Calculations on interstitial Ni in α-Al2O3 (space group R-3c) with r²SCAN with HSE06 band edges (remark: a lower state may be missing) yield an E_ZPL (hole capture, initial charge +1) of 4.65 eV, a reorganisation energy λ for hole capture by a centre of charge +1 of 1.45 eV, an average vibrational quantum for hole capture by a center of charge +1 of 80 meV, a HR factor S, lower limit (h⁺ capture, charge state +1) of 18.0, a classical energy barrier for hole capture by multiphonon emission at charge +1 of 1.77 eV and a 300 K emission peak width (FWHM) for capture of a VBM hole by the +1 charge state of 0.84 eV.